Relaxed structures from a DFT study of these cases:
- a Si dangling bond (backed by two N and one O) with B in place of the Si near the interface of Si2N2O on Si(001)
- a Si dangling bond (backed by two N and one O) near the interface of Si2N2O on Si(001)

They can include metastable forms and reference structures, such as a clean host or a free molecule. Learned potentials proposed many of the starting structures, and made any amorphous part.

A periodic cell (BH7N50O25Si160, charge -2), relaxed in r2SCAN:
243
Lattice="11.5491 0 0 0 11.5491 0 -0.0578 0.2343 28.0609" pbc="T T T"
O 7.282 7.553 0.064
N 11.327 0.226 0.187
N 3.498 3.36 0.324
Si 9.495 3.924 0.718
Si 6.548 11.54 0.701
Si 5.785 7.779 0.752
Si 1.383 0.349 0.916
Si 5.092 3.743 0.9
Si 1.342 7.814 0.882
Si 9.699 0.114 1.007
Si 10.463 7.838 0.981
Si 2.084 4.046 1.137
Si 9.602 5.898 2.049
Si 1.883 9.83 2.047
Si 5.808 1.869 2.103
Si 5.52 5.808 2.081
Si 5.931 9.708 2.097
Si 9.527 2.089 2.251
Si 1.893 6.02 2.335
Si 9.735 9.689 2.26
Si 1.671 2.117 2.411
Si 7.592 5.874 3.368
Si 3.882 9.79 3.377
Si 3.804 1.959 3.482
Si 7.618 2.027 3.583
Si 11.448 5.814 3.574
Si 7.761 9.645 3.562
Si 0.075 9.767 3.621
Si 11.357 2.066 3.736
Si 3.805 5.968 3.654
Si 3.817 0.079 4.884
Si 7.68 0.064 4.903
Si 3.82 3.925 4.858
Si 7.642 3.998 4.857
Si 7.659 7.725 4.898
Si 11.519 7.785 4.923
Si 3.857 7.923 4.909
Si 11.501 0.101 5.013
Si 11.463 3.983 5.032
Si 5.731 3.969 6.239
Si 1.915 0.098 6.297
Si 5.745 0.087 6.256
Si 9.561 0.073 6.327
Si 1.913 3.932 6.263
Si 9.518 3.974 6.31
Si 1.916 7.807 6.269
Si 5.755 7.822 6.297
Si 9.583 7.773 6.287
Si 1.911 2.028 7.643
Si 5.751 2.037 7.599
Si 9.568 2.029 7.647
Si 1.925 5.856 7.613
Si 5.728 5.866 7.632
Si 1.894 9.721 7.646
Si 9.574 5.867 7.678
Si 5.751 9.743 7.655
Si 9.562 9.696 7.667
Si 3.839 2.045 8.989
Si 7.649 2.026 9.009
Si 11.517 2.025 8.99
Si -0.006 5.826 8.983
Si 3.813 5.835 9.014
Si 7.641 5.848 9.024
Si 3.822 9.731 9.017
Si 7.651 9.734 9.046
Si 11.519 9.709 9.009
Si -0.004 7.747 10.329
Si 3.821 7.771 10.335
Si -0.021 0.111 10.359
Si 3.831 0.141 10.361
Si 7.656 0.13 10.402
Si -0.012 3.921 10.4
Si 3.81 3.919 10.42
Si 7.659 3.918 10.416
Si 7.641 7.778 10.361
Si 9.608 7.74 11.647
Si 9.61 0.115 11.722
Si 1.91 0.178 11.718
Si 5.716 7.732 11.71
Si 1.912 7.771 11.697
Si 5.725 0.138 11.763
Si 1.889 3.909 11.811
Si 5.73 3.887 11.789
Si 9.608 3.9 11.764
Si 5.693 9.687 12.987
Si 9.621 9.668 12.957
Si 1.906 9.757 12.956
Si 5.746 5.819 13.115
Si 1.925 5.877 13.115
Si 9.579 5.864 13.067
Si 9.658 1.986 13.178
Si 1.889 2.005 13.262
Si 5.719 2.013 13.251
Si 7.661 9.554 14.219
Si 0.003 9.825 14.29
Si 11.503 5.986 14.402
Si 3.774 9.703 14.35
Si 7.732 1.938 14.533
Si 3.854 5.799 14.52
Si 7.676 5.776 14.477
Si -0.031 2.032 14.702
Si 3.793 1.987 14.717
Si 7.655 11.377 15.614
Si 7.595 7.749 15.734
Si 3.785 7.803 15.726
Si -0.01 7.993 15.677
Si 7.823 3.883 15.907
Si 0.014 4.172 15.855
Si 3.8 11.448 15.926
Si 11.449 11.487 15.959
Si 3.819 3.998 16.094
Si 9.56 8.215 16.901
Si 5.843 10.682 16.911
Si 1.869 7.855 17.092
Si 5.652 8.171 17.072
Si 5.906 3.649 17.235
Si 9.372 11.111 17.171
Si 9.742 4.409 17.311
Si 1.814 4.623 17.326
Si 1.839 11.092 17.278
O 9.302 0.99 18.031
N 1.702 6.283 18.039
N 1.933 9.434 18.009
N 9.1 9.579 18.061
N 6.095 2.176 18.291
H 10.068 3.353 18.296
Si 9.769 6.566 18.445
O 5.321 7.242 18.44
O 1.521 3.48 18.503
N 6.328 4.673 18.642
Si 6.149 0.475 18.747
N 1.93 0.619 18.657
N 8.262 7.137 19.091
Si 1.746 2.181 19.432
Si 5.512 5.955 19.427
Si 8.861 1.434 19.51
Si 6.66 3.246 19.524
Si 8.297 8.832 19.473
N 11.024 7.019 19.635
N 4.852 11.187 19.644
Si 1.121 6.53 19.68
Si 1.663 9.439 19.709
Si 3.308 0.307 19.772
N 7.5 0.461 19.899
H 7.925 6.654 19.918
N 3.387 2.02 19.991
N 8.26 2.996 19.995
N 4.121 5.106 20.008
O 6.817 9.365 19.951
O 0.077 9.639 20.018
N 2.112 7.884 20.345
O 10.133 1.141 20.476
Si 4.133 3.384 20.679
Si 10.843 8.379 20.694
N 2.504 10.599 20.688
N 1.346 5.286 20.787
O 6.276 6.457 20.838
Si 5.518 9.989 20.773
O 5.727 3.103 20.868
N 9.229 8.768 20.938
N 0.825 2.457 20.955
Si 3.007 5.439 21.248
N 4.728 8.569 21.453
Si 7.502 0.316 21.612
Si 10.874 2.028 21.62
Si 8.456 3.238 21.708
O 10.069 3.454 21.826
Si 1.347 3.879 21.795
Si 3.074 8.086 21.812
N 3.064 3.848 21.888
N 6.039 11.111 22.018
Si 5.917 7.431 22.114
O -0.019 8.162 22.149
H 7.722 4.414 22.154
N 8.73 10.955 22.341
Si 2.439 10.689 22.38
N 8.061 1.746 22.514
N 3.066 6.542 22.522
Si 8.701 9.271 22.482
N 7.182 8.456 22.752
O 3.621 11.668 22.78
N 2.583 9.158 23.035
O 1.121 11.258 23.068
N 10.802 1.36 23.236
Si 5.143 0.293 23.252
Si 9.164 0.683 23.42
N 5.167 2.009 23.394
H 6.046 2.509 23.417
N 0.812 4.253 23.442
N 5.394 6.361 23.464
H 6.812 8.782 23.646
Si 11.136 8.075 23.713
O 7.967 6.052 23.873
N 9.767 9.12 23.907
Si 0.848 1.017 23.968
N 2.204 2.099 23.974
Si 3.786 5.971 24.012
N 10.549 6.511 23.96
Si 3.883 2.594 24.32
Si 11.338 5.111 24.433
B 2.22 8.944 24.417
N 3.494 4.307 24.456
Si 6.54 5.935 24.606
Si 1.89 3.656 24.668
N 0.977 8.216 24.727
Si 9.226 5.943 24.841
N 5.429 11.336 24.848
N 8.537 11.549 24.905
N 9.898 4.356 25.022
H 5.227 10.392 25.146
O 6.564 4.428 25.196
Si 9.217 10.017 25.275
N 3.244 6.831 25.414
O 3.1 9.377 25.444
O 0.649 0.571 25.514
O 6.43 7.065 25.776
N 0.693 5.56 25.879
Si 1.529 7.013 25.868
N 4.132 2.066 25.98
O 8.054 9.17 26.044
Si 5.428 0.968 26.09
N 6.879 1.937 26.125
N 9.835 1.718 26.291
N 1.61 3.23 26.327
O 8.91 6.679 26.259
O 10.397 10.459 26.309
Si 8.282 0.973 26.367
Si 9.785 3.416 26.444
Si 3.466 8.159 26.528
Si 11.001 0.435 26.569
Si 6.889 3.601 26.585
Si 7.681 7.701 26.591
Si 2.935 2.438 27.149
N 8.383 3.859 27.344
Si 0.803 4.431 27.263
N 1.975 7.776 27.353
O 5.788 4.219 27.549
O 4.7 8.375 27.53
O 5.45 11.675 27.484
H 9.969 8.241 27.641
N 10.793 3.988 27.692
O 2.405 1.024 27.801
N 8.152 0.308 28.003

A periodic cell (BH7N50O25Si160), relaxed in r2SCAN:
243
Lattice="11.5491 0 0 0 11.5491 0 -0.0578 0.2343 28.0609" pbc="T T T"
O 7.285 7.55 0.069
N 11.329 0.223 0.191
N 3.502 3.362 0.344
Si 9.497 3.921 0.708
Si 5.787 7.78 0.74
Si 6.544 11.536 0.687
Si 1.384 0.352 0.911
Si 5.097 3.751 0.897
Si 1.351 7.816 0.88
Si 9.702 0.113 0.999
Si 10.46 7.838 0.979
Si 2.078 4.048 1.133
Si 1.889 9.832 2.05
Si 5.813 1.87 2.102
Si 5.513 5.816 2.083
Si 9.598 5.897 2.053
Si 5.94 9.702 2.098
Si 9.526 2.085 2.252
Si 1.897 6.017 2.338
Si 9.743 9.691 2.259
Si 1.669 2.117 2.414
Si 7.59 5.871 3.379
Si 3.885 9.79 3.386
Si 3.806 1.948 3.48
Si 7.62 2.023 3.588
Si 11.45 5.804 3.577
Si 7.767 9.639 3.565
Si 0.08 9.768 3.62
Si 11.357 2.07 3.743
Si 3.805 5.966 3.658
Si 3.818 0.078 4.886
Si 7.684 0.059 4.902
Si 3.825 3.919 4.85
Si 7.643 3.992 4.859
Si 7.664 7.722 4.898
Si 11.521 7.784 4.913
Si 3.856 7.918 4.908
Si 11.502 0.1 5.011
Si 11.463 3.982 5.038
Si 5.731 3.966 6.237
Si 1.915 0.095 6.295
Si 5.748 0.083 6.254
Si 9.565 0.069 6.328
Si 1.919 3.925 6.258
Si 9.518 3.974 6.312
Si 1.914 7.804 6.267
Si 5.757 7.819 6.294
Si 9.588 7.767 6.287
Si 1.913 2.025 7.643
Si 5.753 2.035 7.601
Si 9.564 2.027 7.648
Si 1.932 5.848 7.611
Si 5.727 5.861 7.636
Si 9.576 5.862 7.686
Si 1.89 9.717 7.651
Si 5.754 9.742 7.659
Si 9.565 9.694 7.676
Si 3.839 2.041 8.987
Si 7.649 2.025 9.009
Si 11.516 2.023 8.984
Si 0.002 5.817 8.98
Si 3.815 5.833 9.015
Si 7.642 5.849 9.029
Si 3.822 9.728 9.017
Si 11.52 9.704 9.015
Si 7.65 9.734 9.052
Si -0.002 7.737 10.323
Si 3.82 7.769 10.334
Si 3.831 0.141 10.36
Si 7.655 0.133 10.403
Si 11.523 0.111 10.354
Si -0.012 3.913 10.397
Si 3.812 3.917 10.417
Si 7.657 3.915 10.415
Si 7.64 7.778 10.363
Si 9.609 7.738 11.643
Si 9.611 0.114 11.726
Si 1.907 0.173 11.718
Si 5.716 7.735 11.713
Si 1.913 7.768 11.697
Si 5.722 0.136 11.77
Si 1.889 3.905 11.816
Si 5.73 3.888 11.794
Si 9.609 3.901 11.768
Si 5.692 9.687 12.991
Si 9.624 9.665 12.955
Si 1.904 9.752 12.956
Si 5.745 5.821 13.119
Si 1.921 5.877 13.119
Si 9.575 5.865 13.066
Si 9.656 1.984 13.182
Si 1.889 2 13.264
Si 5.719 2.014 13.257
Si 7.664 9.551 14.213
Si 3.77 9.703 14.347
Si 0.003 9.827 14.289
Si 11.496 5.991 14.399
Si 7.732 1.936 14.531
Si 3.852 5.799 14.516
Si 7.674 5.776 14.474
Si -0.031 2.034 14.697
Si 3.79 1.984 14.714
Si 7.657 11.37 15.612
Si 7.596 7.75 15.733
Si 3.779 7.803 15.724
Si -0.012 7.997 15.679
Si 7.819 3.883 15.907
Si 0.008 4.181 15.853
Si 3.797 11.442 15.926
Si 11.447 11.488 15.959
Si 3.816 3.997 16.095
Si 9.557 8.215 16.905
Si 5.844 10.687 16.914
Si 1.866 7.857 17.098
Si 5.65 8.167 17.071
Si 5.905 3.655 17.245
Si 9.37 11.112 17.178
Si 9.739 4.406 17.317
Si 1.808 4.622 17.334
Si 1.836 11.092 17.285
O 9.301 0.993 18.026
N 1.7 6.283 18.033
N 1.929 9.435 18.005
N 9.1 9.578 18.056
N 6.095 2.18 18.285
H 10.073 3.34 18.285
Si 9.768 6.565 18.45
O 5.319 7.244 18.434
O 1.508 3.474 18.494
N 6.328 4.678 18.64
N 1.928 0.62 18.653
Si 6.15 0.481 18.753
N 8.26 7.138 19.084
Si 1.742 2.181 19.435
Si 5.509 5.958 19.431
Si 8.863 1.438 19.511
Si 6.662 3.25 19.525
Si 8.295 8.832 19.476
N 11.023 7.018 19.63
N 4.852 11.188 19.638
Si 1.12 6.53 19.684
Si 1.661 9.44 19.711
Si 3.308 0.309 19.773
N 7.502 0.465 19.895
H 7.919 6.655 19.91
O 6.813 9.368 19.937
N 3.386 2.023 19.983
N 8.263 3.001 19.992
N 4.119 5.107 20.004
O 0.073 9.637 20.009
N 2.111 7.884 20.341
O 10.136 1.142 20.472
Si 4.132 3.384 20.678
Si 10.841 8.38 20.693
N 2.501 10.602 20.685
N 1.347 5.284 20.784
O 6.277 6.461 20.835
Si 5.518 9.989 20.771
O 5.727 3.103 20.864
N 9.226 8.767 20.936
N 0.827 2.456 20.955
Si 3.008 5.439 21.249
N 4.727 8.57 21.448
Si 7.504 0.317 21.612
Si 10.875 2.028 21.621
Si 8.46 3.243 21.708
O 10.073 3.456 21.824
Si 1.347 3.879 21.795
Si 3.074 8.088 21.811
N 3.065 3.848 21.888
N 6.039 11.114 22.013
Si 5.916 7.434 22.115
O -0.02 8.162 22.146
H 7.725 4.419 22.152
N 8.73 10.956 22.34
Si 2.44 10.692 22.379
N 8.064 1.748 22.511
N 3.064 6.544 22.522
Si 8.699 9.273 22.482
N 7.178 8.462 22.749
O 3.622 11.675 22.769
N 2.587 9.161 23.035
O 1.123 11.257 23.073
Si 5.143 0.296 23.247
N 10.804 1.36 23.238
Si 9.166 0.684 23.418
N 5.174 2.011 23.397
H 6.052 2.512 23.41
N 0.814 4.253 23.444
N 5.393 6.365 23.465
H 6.793 8.812 23.628
Si 11.135 8.075 23.711
O 7.966 6.058 23.877
N 9.765 9.119 23.908
Si 0.851 1.018 23.969
N 2.208 2.098 23.979
Si 3.785 5.973 24.011
N 10.549 6.511 23.96
Si 3.888 2.598 24.319
Si 11.336 5.111 24.431
B 2.219 8.947 24.415
N 3.497 4.309 24.457
Si 6.538 5.938 24.607
Si 1.894 3.657 24.666
N 0.976 8.219 24.725
Si 9.225 5.946 24.843
N 5.422 11.335 24.845
N 8.539 11.55 24.907
N 9.897 4.356 25.026
H 5.201 10.395 25.141
O 6.567 4.429 25.199
Si 9.217 10.015 25.275
N 3.241 6.83 25.419
O 3.099 9.379 25.447
O 0.653 0.576 25.519
O 6.426 7.063 25.783
N 0.686 5.566 25.883
Si 1.525 7.016 25.864
N 4.138 2.075 25.985
Si 5.426 0.967 26.084
N 6.879 1.935 26.135
O 8.057 9.172 26.054
N 9.835 1.716 26.305
N 1.619 3.238 26.333
O 8.911 6.678 26.264
O 10.395 10.459 26.317
Si 8.282 0.97 26.365
Si 9.787 3.414 26.443
Si 3.464 8.16 26.524
Si 11.002 0.432 26.566
Si 6.89 3.602 26.584
Si 7.681 7.7 26.588
Si 2.941 2.444 27.149
Si 0.803 4.437 27.255
N 8.384 3.857 27.352
N 1.97 7.779 27.355
O 4.692 8.376 27.538
O 5.443 11.67 27.482
O 5.798 4.231 27.555
H 9.982 8.229 27.635
N 10.798 3.986 27.697
O 2.414 1.032 27.812
N 8.149 0.305 28.011

A periodic cell (BH7N50O25Si160), relaxed in HSE06:
243
Lattice="11.5491 0 0 0 11.5491 0 -0.0578 0.2343 28.0609" pbc="T T T"
O 7.274 7.554 0.058
N 11.327 0.221 0.186
N 3.505 3.352 0.351
Si 9.509 3.918 0.716
Si 5.782 7.775 0.739
Si 6.55 11.546 0.685
Si 1.38 0.349 0.907
Si 5.096 3.741 0.913
Si 1.348 7.807 0.879
Si 9.704 0.115 0.992
Si 10.46 7.834 0.997
Si 2.083 4.039 1.134
Si 1.882 9.827 2.049
Si 5.816 1.864 2.118
Si 5.515 5.814 2.091
Si 9.601 5.891 2.066
Si 5.939 9.704 2.092
Si 9.53 2.081 2.255
Si 1.898 6.012 2.338
Si 9.743 9.695 2.262
Si 1.67 2.11 2.414
Si 7.59 5.868 3.386
Si 3.882 9.789 3.382
Si 3.805 1.942 3.484
Si 7.625 2.022 3.595
Si 11.453 5.801 3.581
Si 7.764 9.638 3.564
Si 0.079 9.767 3.622
Si 11.36 2.067 3.747
Si 3.804 5.965 3.661
Si 3.816 0.073 4.888
Si 7.685 0.056 4.904
Si 3.825 3.916 4.85
Si 7.644 3.99 4.865
Si 7.663 7.722 4.899
Si 11.52 7.781 4.913
Si 3.853 7.92 4.907
Si 11.503 0.097 5.014
Si 11.465 3.978 5.042
Si 5.73 3.963 6.238
Si 1.915 0.092 6.298
Si 5.747 0.081 6.255
Si 9.565 0.066 6.329
Si 1.921 3.922 6.26
Si 9.519 3.972 6.316
Si 1.913 7.803 6.267
Si 5.755 7.818 6.294
Si 9.587 7.765 6.287
Si 1.912 2.022 7.644
Si 5.751 2.032 7.601
Si 9.563 2.024 7.649
Si 1.931 5.846 7.61
Si 5.725 5.859 7.636
Si 9.575 5.861 7.687
Si 1.889 9.715 7.653
Si 5.753 9.739 7.659
Si 9.565 9.692 7.677
Si 3.838 2.039 8.988
Si 7.647 2.023 9.009
Si 11.515 2.021 8.984
Si 0.001 5.815 8.98
Si 3.814 5.831 9.014
Si 7.64 5.847 9.029
Si 3.82 9.727 9.016
Si 11.518 9.702 9.016
Si 7.649 9.732 9.051
Si -0.003 7.734 10.322
Si 3.818 7.767 10.332
Si 3.829 0.139 10.359
Si 7.653 0.13 10.403
Si 11.521 0.109 10.353
Si -0.014 3.911 10.396
Si 3.809 3.915 10.416
Si 7.655 3.913 10.414
Si 7.638 7.777 10.362
Si 9.608 7.735 11.641
Si 9.608 0.112 11.725
Si 1.905 0.171 11.716
Si 5.713 7.736 11.71
Si 1.911 7.765 11.696
Si 5.719 0.136 11.768
Si 1.887 3.903 11.815
Si 5.726 3.887 11.792
Si 9.607 3.898 11.767
Si 1.902 9.749 12.953
Si 5.689 9.686 12.99
Si 9.623 9.662 12.953
Si 5.74 5.822 13.113
Si 1.918 5.875 13.117
Si 9.573 5.864 13.064
Si 9.653 1.982 13.181
Si 1.885 1.997 13.262
Si 5.715 2.012 13.254
Si 7.662 9.551 14.208
Si 3.767 9.699 14.345
Si 0.002 9.826 14.286
Si 11.493 5.99 14.398
Si 7.727 1.937 14.527
Si 3.849 5.798 14.512
Si 7.668 5.779 14.467
Si 3.786 1.979 14.71
Si 11.515 2.03 14.696
Si 7.653 11.368 15.608
Si 3.773 7.8 15.723
Si 7.594 7.753 15.727
Si -0.016 7.998 15.677
Si 7.809 3.888 15.898
Si 0.002 4.179 15.851
Si 3.793 11.435 15.923
Si 11.445 11.483 15.959
Si 3.812 3.993 16.087
Si 9.551 8.221 16.903
Si 5.841 10.679 16.912
Si 1.86 7.853 17.1
Si 5.65 8.161 17.064
Si 5.9 3.646 17.243
Si 9.366 11.111 17.173
Si 9.725 4.416 17.303
Si 1.804 4.619 17.331
Si 1.836 11.084 17.29
O 9.298 0.984 18.029
N 1.696 6.279 18.03
N 1.926 9.429 18.006
N 9.098 9.58 18.048
N 6.091 2.174 18.28
H 10.038 3.347 18.272
Si 9.765 6.572 18.444
O 5.325 7.228 18.418
O 1.513 3.461 18.483
N 6.32 4.665 18.636
N 1.935 0.613 18.657
Si 6.147 0.476 18.752
N 8.261 7.145 19.079
Si 1.744 2.178 19.436
Si 5.506 5.949 19.424
Si 8.857 1.433 19.51
Si 6.656 3.238 19.522
Si 8.297 8.838 19.47
N 11.023 7.015 19.622
N 4.852 11.186 19.636
Si 1.119 6.528 19.68
Si 1.664 9.433 19.713
Si 3.308 0.303 19.775
N 7.494 0.465 19.895
H 7.906 6.664 19.899
O 6.817 9.376 19.933
N 3.383 2.018 19.987
N 8.259 2.995 19.984
N 4.117 5.099 20
O 0.081 9.629 20.016
N 2.112 7.877 20.339
O 10.131 1.142 20.469
Si 4.129 3.384 20.673
Si 10.842 8.373 20.689
N 2.511 10.591 20.688
N 1.349 5.282 20.78
O 6.27 6.458 20.825
Si 5.523 9.992 20.771
N 0.823 2.458 20.949
O 5.722 3.098 20.859
N 9.231 8.775 20.927
Si 3.007 5.439 21.242
N 4.731 8.572 21.446
Si 7.503 0.316 21.61
Si 10.871 2.027 21.614
Si 8.458 3.234 21.698
O 10.069 3.451 21.815
Si 1.347 3.876 21.794
Si 3.079 8.09 21.805
N 3.064 3.849 21.883
N 6.038 11.116 22.014
H 7.723 4.409 22.145
Si 5.914 7.43 22.107
O -0.033 8.142 22.144
N 8.725 10.953 22.341
Si 2.444 10.687 22.382
N 8.066 1.742 22.504
N 3.079 6.544 22.511
Si 8.701 9.27 22.474
N 7.18 8.457 22.735
O 3.625 11.666 22.778
N 2.582 9.154 23.034
O 1.13 11.265 23.068
N 10.805 1.357 23.226
Si 5.144 0.296 23.251
Si 9.169 0.683 23.41
N 5.17 2.009 23.402
H 6.043 2.515 23.402
N 0.81 4.253 23.442
N 5.396 6.365 23.463
H 6.79 8.817 23.605
Si 11.132 8.071 23.709
O 7.969 6.047 23.878
N 9.766 9.121 23.9
Si 0.849 1.023 23.961
N 2.203 2.108 23.976
Si 3.788 5.971 24.003
N 10.547 6.512 23.979
Si 3.88 2.597 24.316
N 3.494 4.31 24.449
Si 11.334 5.107 24.434
B 2.22 8.931 24.414
Si 6.542 5.95 24.609
Si 1.893 3.667 24.667
N 0.977 8.209 24.719
N 5.429 11.342 24.849
Si 9.222 5.943 24.852
N 8.549 11.559 24.905
N 9.899 4.359 25.037
H 5.191 10.409 25.149
O 6.569 4.456 25.231
Si 9.223 10.023 25.267
N 3.237 6.826 25.411
O 3.094 9.364 25.445
O 0.644 0.587 25.509
O 6.43 7.095 25.762
N 0.702 5.548 25.875
Si 1.525 7.007 25.856
N 4.136 2.078 25.982
Si 5.434 0.982 26.08
N 6.887 1.946 26.134
O 8.075 9.179 26.056
N 9.837 1.721 26.308
N 1.627 3.236 26.332
O 8.899 6.679 26.267
O 10.399 10.464 26.307
Si 8.286 0.977 26.365
Si 9.792 3.417 26.452
Si 3.456 8.148 26.523
Si 11 0.436 26.56
Si 6.9 3.609 26.597
Si 7.68 7.713 26.582
Si 2.943 2.441 27.151
Si 0.81 4.429 27.253
N 8.395 3.856 27.364
N 1.962 7.766 27.351
O 4.675 8.355 27.546
O 5.452 11.692 27.482
O 5.813 4.214 27.584
N 10.805 3.987 27.702
H 9.975 8.216 27.655
O 2.41 1.033 27.813
N 8.152 0.314 28.01
